DFT results

With HSE06 hybrid DFT, we obtain for GeSiO4 (space group P3_121, trigonal) a calculated direct band gap of 6.61 eV and a calculated band-gap energy (incl. SOC) of 6.51 eV. Calculations on Sr3Cd2As2Se2 (space group R-3m) with QSGW with the vertex yield an Eg (QSGW with vertex corrections) of 1.90 eV and a minimum direct band gap from QSGW with vertex corrections of 1.93 eV. With r2SCAN meta-GGA, we obtain for MoO3 (space group P213) (face: (1 1 0)) an E_surf of the energetically most favourable (110) termination of 0.30 J/m^2. Calculations on Hf5HgBa24O36 (space group P-1, triclinic) with r²SCAN, harmonic yield a lowest zone-centre optical mode frequency calculated with r2SCAN (negative if imaginary) of 41 cm⁻¹, a r2SCAN frequency of the highest-lying Γ phonon before the LO-TO correction of 588 cm⁻¹, a lowest r2SCAN phonon frequency at zone-boundary points q = G/2 (negative if imaginary) of 26 cm⁻¹, a r2SCAN imaginary soft-mode frequency (most negative value, 0 if none) of 0 cm⁻¹, an upper limit of the r2SCAN phonon spectrum of 588 cm⁻¹ and a mean vibrational frequency from the r²SCAN functional of 226 cm⁻¹. Calculations on Sc4CsS6 (space group C2/m, monoclinic) with r2SCAN meta-GGA yield a mass per unit volume of 3.27 g/cm3, an energy above the convex hull of competing phases of 7 meV atom⁻¹, a cohesive energy of the solid of 5.28 eV/atom and a DOS at the Fermi level of 0.25 per eV per atom. With r²SCAN+U+rVV10, we obtain for Ti2O3F2 (001) (space group Cmmm, orthorhombic) an E_vac − E_VBM of 9.03 eV. With optB86b-vdW, we obtain for ZrSe2 (space group P6_3mc, hexagonal) a mass per unit volume of 5.39 g/cm3 and an energy above the convex hull of competing phases of 7 meV atom⁻¹. In the lab, ZrSe2 (P-3m1) shows a density of 5.47 g/cm³. With r2SCAN meta-GGA, we obtain for AuPdTh4 (space group I422, tetragonal) a mass per unit volume of 12.52 g/cm3, an energy above the convex hull of competing phases of -1 meV atom⁻¹, a cohesive energy of the solid of 5.70 eV/atom and a DOS at the Fermi level of 1.01 per eV per atom. With r2SCAN meta-GGA, we obtain for Nb11TaSi11B (space group P1, triclinic) a formation energy per atom of -0.60 eV/atom. Calculations on SnCdAg2Se2S2 (space group Pc, monoclinic) with r²SCAN+rVV10 yield a bulk elastic modulus of 53 GPa. Calculations on Ru2ZrSc (space group Fm-3m, cubic) with r2SCAN meta-GGA yield a cell volume per atom of 16.8 A^3/atom. Calculations on AlRu6Ti3Si2 (121) (space group Immm, orthorhombic) with r2SCAN meta-GGA yield a surface energy of 2.96 J/m^2. With GW (G0W0@r²SCAN), we obtain for Be2SiS4 (space group I-4) a calculated bandgap of 4.23 eV. Calculations on PaSr3LiN4 (space group Pnna, orthorhombic) with r2SCAN meta-GGA yield a mass per unit volume of 5.45 g/cm3, an energy above the convex hull of competing phases of 215 meV atom⁻¹ and a cohesive energy of the solid of 4.58 eV/atom. With r²SCAN0, we obtain for Ba24AuZr5O36 (space group P1, triclinic) (remark: the magnetic order is undecided) a magnetization M of 0.02 μ_B/atom. Calculations on TaYN2 (112) (space group Pnma, orthorhombic) with r2SCAN meta-GGA yield a surface energy of 1.69 J/m^2.